At the the study of adsorption in BEEF-vdW (on RPBE's structures) level, an Au4GeAs7(001) slab (space group P1, triclinic) (slab: large) shows a BEEF-vdW uncertainty in the adsorption energy of COOH of 0.25 eV, a BEEF-vdW uncertainty in the adsorption energy of HCOO of 0.31 eV and a Bayesian error estimate σ for the difference in COOH and HCOO adsorption energies (BEEF-vdW) of 0.10 eV.

At the the study of adsorption in BEEF-vdW (on RPBE's structures) level, a Fe4Si(01-15) slab (space group R-3m, rhombohedral) (slab: large) shows a BEEF-vdW uncertainty in the adsorption energy of COOH of 0.22 eV, a BEEF-vdW uncertainty in the adsorption energy of HCOO of 0.28 eV and a Bayesian error estimate σ for the difference in COOH and HCOO adsorption energies (BEEF-vdW) of 0.23 eV.